## MgO (magnesia), Ba dopant on a Mg site (BaMg), neutral, 1e20 defects/cm³
PBEsol (partly with r2SCAN force constants) + T-matrix and Boltzmann transport results
remark: the same calculation in r2SCAN missed its lab check
mean phonon-defect scattering rate from the force-constant change alone (2 THz): 0.72 ns⁻¹
mean phonon-defect scattering rate from the force-constant change alone (3 THz): 4.5 ns⁻¹
mean phonon-defect scattering rate from the force-constant change alone (4 THz): 24 ns⁻¹
mean phonon-defect scattering rate from the force-constant change alone (6 THz): 190 ns⁻¹
mean phonon-defect scattering rate from the force-constant change alone (8 THz): 180 ns⁻¹
mean phonon-defect scattering rate from the force-constant change alone (12 THz): 250 ns⁻¹

## ZnO (zinc(II) oxide), Hf dopant on a Zn site (HfZn), charge +2, no free-carrier scattering, 1e20 defects/cm³
r2SCAN + T-matrix and Boltzmann transport results
remark: this method missed its lab check on dopants that give free carriers; the defect's scattering is probably a little low; the change in the bonds probably reaches beyond the atoms calculated
mean phonon-defect scattering rate from the force-constant change alone (1.5 THz): 76 ns⁻¹
mean phonon-defect scattering rate from the force-constant change alone (2 THz): 46 ns⁻¹
mean phonon-defect scattering rate from the force-constant change alone (3 THz): 39 ns⁻¹
mean phonon-defect scattering rate from the force-constant change alone (4 THz): 34 ns⁻¹

## 4H-silicon carbide, Zn dopant on a Si site (ZnSi), 4H polytype, hexagonal (h) Si site, charge -2, no free-carrier scattering, 1e20 defects/cm³
HSE06 (partly with r2SCAN force constants) + T-matrix and Boltzmann transport results
remark: the same calculation in r2SCAN missed its lab check on dopants that give free carriers; the defect's scattering is probably a little low; from a small supercell, whose images affect the defect strongly
mean phonon-defect scattering rate from the force-constant change alone (2 THz): 0.040 ns⁻¹
mean phonon-defect scattering rate from the force-constant change alone (3 THz): 0.21 ns⁻¹
mean phonon-defect scattering rate from the force-constant change alone (4 THz): 0.76 ns⁻¹
mean phonon-defect scattering rate from the force-constant change alone (6 THz): 10 ns⁻¹
mean phonon-defect scattering rate from the force-constant change alone (8 THz): 110 ns⁻¹
mean phonon-defect scattering rate from the force-constant change alone (12 THz): 76 ns⁻¹

## β-silicon nitride, H dopant on a N site (HN), 2c (on the threefold axis) N site, charge +2, no free-carrier scattering, 1e20 defects/cm³
HSE06 (partly with r2SCAN force constants) + T-matrix and Boltzmann transport results
remark: the same calculation in r2SCAN missed its lab check on dopants that give free carriers; the defect's scattering is probably a little low; this method makes the pure crystal's conductivity far too high; rough, as a distortion around the defect is nearly unstable
mean phonon-defect scattering rate from the force-constant change alone (2 THz): 0.86 ns⁻¹
mean phonon-defect scattering rate from the force-constant change alone (3 THz): 35 ns⁻¹
mean phonon-defect scattering rate from the force-constant change alone (4 THz): 86 ns⁻¹
mean phonon-defect scattering rate from the force-constant change alone (6 THz): 110 ns⁻¹
mean phonon-defect scattering rate from the force-constant change alone (8 THz): 110 ns⁻¹
mean phonon-defect scattering rate from the force-constant change alone (12 THz): 110 ns⁻¹

## α-aluminium oxide, Sn dopant on an Al site (SnAl), charge +1, no free-carrier scattering, 1e20 defects/cm³
r2SCAN + T-matrix and Boltzmann transport results
remark: this method missed its lab check on dopants that give free carriers; the defect's scattering is probably a little low
mean phonon-defect scattering rate from the force-constant change alone (2 THz): 0.11 ns⁻¹
mean phonon-defect scattering rate from the force-constant change alone (3 THz): 0.65 ns⁻¹
mean phonon-defect scattering rate from the force-constant change alone (4 THz): 2.3 ns⁻¹
mean phonon-defect scattering rate from the force-constant change alone (6 THz): 16 ns⁻¹
mean phonon-defect scattering rate from the force-constant change alone (8 THz): 54 ns⁻¹
mean phonon-defect scattering rate from the force-constant change alone (12 THz): 100 ns⁻¹

## Ge (germanium), Hf at a substitutional site (HfGe), neutral, Hf relaxed off the site, like an interstitial beside a vacancy, 1e20 defects/cm³
PBEsol (partly with r2SCAN force constants) + T-matrix and Boltzmann transport results
remark: the same calculation in r2SCAN missed its lab check; rough, as its electronic state depends on the k-points; the host's gap nearly or wholly closes in this functional; rough, as an atom is too loosely held to be harmonic; sensitive to a small gap between the defect's levels
mean phonon-defect scattering rate from the force-constant change alone (0.5 THz): 31 ns⁻¹
mean phonon-defect scattering rate from the force-constant change alone (1 THz): 32 ns⁻¹
mean phonon-defect scattering rate from the force-constant change alone (1.5 THz): 38 ns⁻¹
mean phonon-defect scattering rate from the force-constant change alone (2 THz): 110 ns⁻¹
mean phonon-defect scattering rate from the force-constant change alone (3 THz): 140 ns⁻¹
mean phonon-defect scattering rate from the force-constant change alone (4 THz): 140 ns⁻¹

## GaAs (gallium(III) arsenide), Fe dopant on a Ga site (FeGa), neutral, 5 unpaired electrons, 1e20 defects/cm³
HSE06 (partly with r2SCAN force constants) + T-matrix and Boltzmann transport results
remark: the same calculation in r2SCAN missed its lab check; leaves out scattering by the defect's spin or reorientation; the change in the bonds probably reaches beyond the atoms calculated
mean phonon-defect scattering rate from the force-constant change alone (0.5 THz): 0.019 ns⁻¹
mean phonon-defect scattering rate from the force-constant change alone (1 THz): 0.35 ns⁻¹
mean phonon-defect scattering rate from the force-constant change alone (1.5 THz): 2.4 ns⁻¹
mean phonon-defect scattering rate from the force-constant change alone (2 THz): 15 ns⁻¹
mean phonon-defect scattering rate from the force-constant change alone (3 THz): 17 ns⁻¹
mean phonon-defect scattering rate from the force-constant change alone (4 THz): 3.0 ns⁻¹

## zinc-blende Ge0.5Si0.5, interstitial B (B_i), ordered model, charge +1, no free-carrier scattering, 1e20 defects/cm³
PBEsol (partly with r2SCAN force constants) + T-matrix and Boltzmann transport results
remark: the same calculation in r2SCAN missed its lab check on dopants that give free carriers; from a small supercell, whose images affect the defect strongly; the real, disordered material conducts heat much less well
mean phonon-defect scattering rate from the force-constant change alone (0.5 THz): 0.0023 ns⁻¹
mean phonon-defect scattering rate from the force-constant change alone (1 THz): 0.055 ns⁻¹
mean phonon-defect scattering rate from the force-constant change alone (1.5 THz): 0.46 ns⁻¹
mean phonon-defect scattering rate from the force-constant change alone (2 THz): 4.6 ns⁻¹
mean phonon-defect scattering rate from the force-constant change alone (3 THz): 62 ns⁻¹
mean phonon-defect scattering rate from the force-constant change alone (4 THz): 87 ns⁻¹

## InAs (indium(III) arsenide), Ti dopant on an In site (TiIn), charge +1, no free-carrier scattering, 1e20 defects/cm³
PBEsol (partly with r2SCAN force constants) + T-matrix and Boltzmann transport results
remark: the same calculation in r2SCAN missed its lab check on dopants that give free carriers; the defect's scattering is probably a little low; the host's gap nearly or wholly closes in this functional
mean phonon-defect scattering rate from the force-constant change alone (0.5 THz): 0.22 ns⁻¹
mean phonon-defect scattering rate from the force-constant change alone (1 THz): 9.2 ns⁻¹
mean phonon-defect scattering rate from the force-constant change alone (1.5 THz): 49 ns⁻¹
mean phonon-defect scattering rate from the force-constant change alone (2 THz): 40 ns⁻¹

## cubic indium sesquioxide, Cr dopant on an In site (CrIn), C2-symmetric In site, charge +1, 2 unpaired electrons, no free-carrier scattering, 1e20 defects/cm³
PBEsol (partly with r2SCAN force constants) + T-matrix and Boltzmann transport results
remark: the same calculation in r2SCAN missed its lab check on dopants that give free carriers; the defect's scattering is probably a little low; leaves out scattering by the defect's spin or reorientation
mean phonon-defect scattering rate from the force-constant change alone (0.5 THz): 0.0098 ns⁻¹
mean phonon-defect scattering rate from the force-constant change alone (1 THz): 0.19 ns⁻¹
mean phonon-defect scattering rate from the force-constant change alone (1.5 THz): 1.1 ns⁻¹
mean phonon-defect scattering rate from the force-constant change alone (2 THz): 4.6 ns⁻¹
mean phonon-defect scattering rate from the force-constant change alone (3 THz): 33 ns⁻¹
mean phonon-defect scattering rate from the force-constant change alone (4 THz): 43 ns⁻¹

## Si (silicon), F at a substitutional site (FSi), neutral, 1 unpaired electron, F relaxed off the site, like an interstitial beside a vacancy, 1e20 defects/cm³
PBEsol (partly with r2SCAN force constants) + T-matrix and Boltzmann transport results
remark: the same calculation in r2SCAN missed its lab check; leaves out scattering by the defect's spin or reorientation; rough, as its spin state depends on the k-points; rough, as an atom is too loosely held to be harmonic
mean phonon-defect scattering rate from the force-constant change alone (1 THz): 2.3 ns⁻¹
mean phonon-defect scattering rate from the force-constant change alone (1.5 THz): 110 ns⁻¹
mean phonon-defect scattering rate from the force-constant change alone (2 THz): 130 ns⁻¹
mean phonon-defect scattering rate from the force-constant change alone (3 THz): 160 ns⁻¹
mean phonon-defect scattering rate from the force-constant change alone (4 THz): 130 ns⁻¹
mean phonon-defect scattering rate from the force-constant change alone (6 THz): 140 ns⁻¹

## InP (indium(III) phosphide), Sc dopant on an In site (ScIn), neutral, 1e20 defects/cm³
r2SCAN + T-matrix and Boltzmann transport results
remark: this method missed its lab check
mean phonon-defect scattering rate from the force-constant change alone (0.5 THz): 0.053 ns⁻¹
mean phonon-defect scattering rate from the force-constant change alone (1 THz): 1.2 ns⁻¹
mean phonon-defect scattering rate from the force-constant change alone (1.5 THz): 11 ns⁻¹
mean phonon-defect scattering rate from the force-constant change alone (2 THz): 22 ns⁻¹
mean phonon-defect scattering rate from the force-constant change alone (3 THz): 6.9 ns⁻¹

## cubic boron arsenide, Si dopant on a B site (SiB), charge +1, no free-carrier scattering, 1e20 defects/cm³
PBEsol (partly with r2SCAN force constants) + T-matrix and Boltzmann transport results
remark: the same calculation in r2SCAN missed its lab check on dopants that give free carriers
mean phonon-defect scattering rate from the force-constant change alone (1.5 THz): 0.051 ns⁻¹
mean phonon-defect scattering rate from the force-constant change alone (2 THz): 0.18 ns⁻¹
mean phonon-defect scattering rate from the force-constant change alone (3 THz): 1.6 ns⁻¹
mean phonon-defect scattering rate from the force-constant change alone (4 THz): 21 ns⁻¹
mean phonon-defect scattering rate from the force-constant change alone (6 THz): 29 ns⁻¹
mean phonon-defect scattering rate from the force-constant change alone (8 THz): 11 ns⁻¹

## GaP (gallium(III) phosphide), O dopant on a P site (OP), charge +1, no free-carrier scattering, 1e20 defects/cm³
HSE06 (partly with r2SCAN force constants) + T-matrix and Boltzmann transport results
remark: the same calculation in r2SCAN missed its lab check on dopants that give free carriers; the defect's scattering is probably a little low
mean phonon-defect scattering rate from the force-constant change alone (0.5 THz): 0.036 ns⁻¹
mean phonon-defect scattering rate from the force-constant change alone (1 THz): 0.82 ns⁻¹
mean phonon-defect scattering rate from the force-constant change alone (1.5 THz): 9.8 ns⁻¹
mean phonon-defect scattering rate from the force-constant change alone (2 THz): 85 ns⁻¹
mean phonon-defect scattering rate from the force-constant change alone (3 THz): 39 ns⁻¹

## wurtzite AlN (P63mc), Na on Al's site, charge -2, no free-carrier scattering, 1e20 defects/cm³
PBEsol (partly with r2SCAN force constants) + T-matrix and Boltzmann transport results
remark: the same calculation in r2SCAN missed its lab check on dopants that give free carriers; the defect's scattering is probably a little low
mean phonon-defect scattering rate from the force-constant change alone (2 THz): 0.63 ns⁻¹
mean phonon-defect scattering rate from the force-constant change alone (3 THz): 3.9 ns⁻¹
mean phonon-defect scattering rate from the force-constant change alone (4 THz): 26 ns⁻¹
mean phonon-defect scattering rate from the force-constant change alone (6 THz): 160 ns⁻¹
mean phonon-defect scattering rate from the force-constant change alone (8 THz): 120 ns⁻¹
mean phonon-defect scattering rate from the force-constant change alone (12 THz): 120 ns⁻¹

## diamond (carbon), Mo at a substitutional site (MoC), neutral, 2 unpaired electrons, 1e20 defects/cm³
HSE06 (partly with r2SCAN force constants) + T-matrix and Boltzmann transport results
remark: the same calculation in r2SCAN missed its lab check; leaves out scattering by the defect's spin or reorientation; from a small supercell, whose images affect the defect strongly
mean phonon-defect scattering rate from the force-constant change alone (4 THz): 0.66 ns⁻¹
mean phonon-defect scattering rate from the force-constant change alone (6 THz): 4.0 ns⁻¹
mean phonon-defect scattering rate from the force-constant change alone (8 THz): 19 ns⁻¹
mean phonon-defect scattering rate from the force-constant change alone (12 THz): 350 ns⁻¹
mean phonon-defect scattering rate from the force-constant change alone (16 THz): 170 ns⁻¹
mean phonon-defect scattering rate from the force-constant change alone (24 THz): 120 ns⁻¹